cubic zinc(II) selenide, Zn-site Nb, best-case growth conditions for incorporation, μ_Nb = -0.35 eV and μ_Zn = -0.17 eV with the elemental standard states as zero by r2SCAN with HSE06 band edges (remark: an unsure finite-size correction; not checked against measurements) -> ΔEf(q = +3) with the Fermi energy at the VBM -0.17 eV
(10-10) surface of AlN with one NH2 group bound to each outermost aluminum atom and one hydrogen atom to each outermost nitrogen atom, C atom (bonded to 3 H and Ga; C-Ga 2.00 Å; one of 2 alike) of intact adsorbed GaMe3, 1.08 nm⁻² coverage by PBEsol ΔSCF on r2SCAN+rVV10 geometries (remark: its lab check passed, but had no case like this) -> C 1s binding energy (referenced to the vacuum level of the adsorbate-free surface, calibrated to one measured line) 287.51 eV
short-circuited TiN(111)/Hf0.5Zr0.5O2(001)/TiN(111) capacitor with a polar Pca2_1 film and Ti-terminated electrodes, 8 cation planes thick, ordered alloy, rock-salt TiN strained to fit the film, abrupt single-domain model, polarization counted from cubic fluorite, with 1 O removed for each outermost cation at its top interface, polarized away from the top interface by PBEsol on r2SCAN+rVV10 geometries (remark: not checked against measurements; the film became distorted at an interface) -> through-thickness electric field in the film (positive along P, negative against it) -3.5 MV/cm
a Ga vacancy near the interface of Al2O3 on Ga-terminated GaAs(001), 9.0 Å into the GaAs from interface 2, the lower cation-terminated (001) face of GaAs against Al2O3, at a site bonded to 4 As by TASK (remark: one site in one model; a metastable level in HSE06; the same calculation in HSE06 missed its lab check) -> (-1/-2) charge transition level above the VBM of GaAs 0.38 eV
subsurface N interstitial in Si-terminated C49-TiSi2(021), axes a < c < b, the most weakly bound atom of an adsorbed layer of 9.8 N atoms/nm² (8 per cell), with the others left on the surface, most stable site up to 2.37 Å deep by r2SCAN+rVV10 on rescaled rev-vdW-DF2 geometries (remark: the same calculation in rev-vdW-DF2 missed its lab check on pure metals; the real surface would probably be partly covered by its own adatoms; the layer reconstructs the surface, and other reconstructions may be lower; a whole plane shifted sideways, so it may depend on the slab's size; reference state: metastable, as a structure with one of the layer's atoms under the surface lies lower) -> relative energy (on-surface nitrogen taken as zero) -0.32 eV
α-cristobalite SiO2(101) with 4.9 single silanols per nm², etch step (*O)2TiF2 + HF(g) + H2O(g) → (*O)TiF3 + *OH + H2O(g) (HF breaking the Ti-O back bond, with H2O as the proton's relay; once the site has reacted with 1 HF; Ti in place of the reacting Si atom; the site also has a dative bond to *OH), 1.63 nm² cell by HSE06-D3(BJ)//r2SCAN+rVV10 with a ωB97M-V cluster correction (remark: not checked against measurements; the path runs on past a lower adduct) -> reaction energy from separated reactants to separated products -0.38 eV, reaction energy before product desorption (relative to isolated reactants) -0.84 eV, desorption energy of the gas-phase product 0.46 eV
HfO2 (polar orthorhombic, No. 29) doped with Mg and Mo on 6.25% and 6.25% of the cation sites respectively, zero stress, single Hf28Mg2Mo2O64 SQS, lowest-energy unconstrained switching path found, 32 f.u. reversed by LDA (remark: not checked against measurements; the saddle is unconfirmed) -> ferroelectric switching energy barrier 44.0 meV per formula unit
Al(CH3)3I* → Al(CH3)3* + I*, Al/Cu-terminated η2-CuAl(001), axes b < c < a by RPBE//rev-vdW-DF2 (remark: this method puts whole depositions too far uphill) -> reaction energy E_rxn, non-interacting separate adsorbates -0.25 eV